Simulation summary

Task: estimate the r2SCAN+SOC result for LiSrAs (Pnma, #62).
Answer: depth of the split-off band below the valence-band maximum 0.27 eV, spin-orbit-induced spin splitting in the valence band 0.00 meV, valence-band linear Rashba/Dresselhaus spin-splitting coefficient 0.00 eV Å, SOC-induced conduction-band spin splitting 0.00 meV and linear spin-splitting coefficient of the conduction band 0.00 eV Å

Q: What does r2SCAN+U give for CaMg30TiO32 (P4/mmm, #123)?
A: The per-atom electron population of the occupied Ti(3d) states is 2.6, the barycentre of the filled part of the Ti 3d band referenced to the valence band edge E_v is -2.01 eV, the per-atom electron population of the occupied O(2p) states is 5.5 and the barycentre of the filled part of the O 2p band referenced to the valence band edge E_v is -6.09 eV.